First-principles data

Task: estimate the HSE12s result for Hf substituting for Sc (10-fold site) in Sc3Pd2 (R-3) (1 in 18).
Answer: DOS near EF (about ±0.4 eV) 0.822 states/eV per atom

Task: estimate the r²SCAN result for Sc2IrCo (P4/mmm).
Answer: a-axis lattice constant 4.522 angstrom and lattice parameter c 3.162 angstrom

Q: What does r²SCAN give for B7W6Zr (P-1, no. 2) (close pair) (remark: doubtful)?
A: The defect pairing energy (negative when pairing is favourable) is 0.087 eV.

Q: What does PET-OMAD-S (machine-learned potential) give for Bi3In3S5Se3 (P1, no. 1)?
A: The heat of formation is -0.40 eV atom⁻¹.

Q: What does HSE06 give for the (10-10) surface of AlNi5 (P-62m, no. 189) (14.9 Å film)?
A: The DOS near EF (about ±0.2 eV) is 0.238 states/eV per atom, the spin polarization around the Fermi energy is -1.34 % and the largest local spin magnetic moment μ_spin is 0.908 μB.

Q: What does SevenNet-0 (machine-learned potential) give for GeO6Si2 (Cm, no. 8)?
A: The polycrystalline shear modulus in the Voigt-Reuss-Hill approximation is 116.2 GPa, the Young's modulus (Voigt–Reuss–Hill average) is 293.5 GPa, the GeO2–SiO2 mixing energy (C2/m endmembers as reference) is 24.83 meV atom⁻¹, the Poisson's ratio (Voigt–Reuss–Hill average) is 0.262, the longitudinal wave velocity of the polycrystalline aggregate is 8.872 km/s and the polycrystalline transverse sound velocity is 5.035 km/s.

Task: estimate the LDA result for antimony substituting for selenium in O3SeSr (Pnma, no. 62) (25% Sb) (remark: doubtful).
Answer: calculated width of the largest electronic gap close to EF 1.722 eV

Q: What does HSE06 give for the (110) surface of HfN5Ti2Zr2 (I4mm, no. 107) (4.4 Å film) (remark: doubtful: it includes the strain energy of another functional's geometry)?
A: The surface formation energy is 1.47 J/m2.